Simulation summary

compound; system; theory; remark; thermochemical threshold energy at 0 K [eV]
gas-phase ion-pair dissociation e⁻ + CH2Br → CHBr⁺ + H⁻ + e⁻; -; B2GP-PLYP-D3(BJ)//ωB97X-D3(BJ); not checked against measurements; 12.73
gas-phase ion-pair formation e⁻ + TiCpMe2 → TiMe2⁺ + Cp⁻ + e⁻; -; CCSD(T)//ωB97X-D3(BJ); not checked against measurements; 9.35
Cl-atom loss on electron ionization of gaseous YCl3(NH3) (products: YCl2(NH3)⁺ + Cl + 2 e⁻); -; B2GP-PLYP-D3(BJ)//ωB97X-D3(BJ); not checked against measurements; 11.29
F-atom loss on electron ionization of gaseous CuF(NH2) (products: Cu(NH2)⁺ + F + 2 e⁻); -; B2GP-PLYP-D3(BJ)//ωB97X-D3(BJ); "not checked against measurements; the double hybrid and the other functionals disagree"; 11.37
dissociative (e,2e) ionization of gas-phase (CH2SiH3)2 to SiH3⁺ and neutral SiH3CH2CH2; parent molecule: 1,4-disilabutane; PBE0-D3(BJ)//ωB97X-D3(BJ); not checked against measurements; 11.57
gas-phase dissociative electron attachment e⁻ + SiH2(SMe2) → SiH(SMe2)⁻ + H; -; ωB97M-V//ωB97X-D3(BJ); not checked against measurements; 2.85
electron-impact ion-pair formation from gas-phase ZrCl(NH2)2 yielding ZrCl(NH2)⁺ and NH2⁻; -; ωB97M-V//ωB97X-D3(BJ); not checked against measurements; 10.42
the gas-phase dissociative ionization e⁻ + ZnEt(OSiH3) → ZnEt + SiH3O⁺ (rearranged) + 2 e⁻; -; B2GP-PLYP-D3(BJ)//ωB97X-D3(BJ); not checked against measurements; 10.79
gas-phase ion-pair dissociation e⁻ + NH2Br → NH2⁺ + Br⁻ + e⁻; -; r2SCAN-D4//ωB97X-D3(BJ); not checked against measurements; 9.81
the gas-phase dissociative ionization e⁻ + MoO(NH2)2 → Mo(NH2)2 + O⁺ + 2 e⁻; -; ωB97M-V//ωB97X-D3(BJ); "not checked against measurements; a ground state's spin is unsure"; 20.31
the gas-phase dissociative ionization e⁻ + GaHBr → GaH + Br⁺ + 2 e⁻; -; ωB97M-V//ωB97X-D3(BJ); not checked against measurements; 13.94
gas-phase ion-pair formation e⁻ + GeMe2Cl2 → GeMeCl2⁻ + CH3⁺ + e⁻; -; PBE0-D3(BJ)//ωB97X-D3(BJ); not checked against measurements; 10.50
the gas-phase ion-pair formation e⁻ + SnHCl2 → SnHCl⁺ (rearranged) + Cl⁻ + e⁻; -; r2SCAN-D4//ωB97X-D3(BJ); not checked against measurements; 7.68
gas-phase ion-pair formation e⁻ + Mo(PhEt)(CO)2 → Mo(CO)2⁻ + PhEt⁺ + e⁻; PhEt: ethylbenzene; B2GP-PLYP-D3(BJ)//ωB97X-D3(BJ); not checked against measurements; 10.75
the gas-phase dissociative electron attachment e⁻ + TiCpBr2 → TiBr2 + Cp⁻; -; B2GP-PLYP-D3(BJ)//ωB97X-D3(BJ); not checked against measurements; 2.31
gas-phase electron-impact dissociative ionization e + Mo(C6H6)(CO)3 → Mo(CO)3⁺ + C6H6 + 2e; -; r2SCAN-D4//ωB97X-D3(BJ); not checked against measurements; 10.70